Simulation summary

Task: estimate the r2SCAN result for Al3 Ga3 Ti2 (Pmmm, orthorhombic).
Answer: unscreened intraband plasma energy 5.53 eV, lowest of the three principal unscreened plasma energies 5.30 eV, lowest volume plasmon energy Ep 15.72 eV, αs (opaque sample) 42 %, luminous transmittance T_lum for a 10 nm thin film 24 % and width of the hyperbolic region 0.00 eV

Task: estimate the r2SCAN result for Mg2ZnSn2 (Ibam).
Answer: unscreened intraband plasma energy 5.41 eV, lowest of the three principal unscreened plasma energies 4.42 eV, lowest volume plasmon energy Ep 12.88 eV, αs (opaque sample) 31 %, luminous transmittance T_lum for a 10 nm thin film 12 % and width of the hyperbolic region 0.00 eV

Q: What does r2SCAN give for Ca1 In5 Pd1 Pt1 (Imm2, orthorhombic)?
A: The unscreened intraband plasma energy is 4.82 eV, the lowest of the three principal unscreened plasma energies is 4.50 eV, the lowest volume plasmon energy Ep is 12.17 eV, the −Re(ε)/Im(ε) at a wavelength of 633 nm is 0.57, the αs (opaque sample) is 34 % and the luminous transmittance T_lum for a 10 nm thin film is 22 %.

Q: What does r2SCAN give for Pd3 Se8 (R-3, rhombohedral)?
A: The unscreened intraband plasma energy is 2.87 eV, the lowest of the three principal unscreened plasma energies is 2.77 eV, the lowest volume plasmon energy Ep is 20.64 eV, the αs (opaque sample) is 51 %, the luminous transmittance T_lum for a 10 nm thin film is 37 % and the width of the hyperbolic region is 0.00 eV.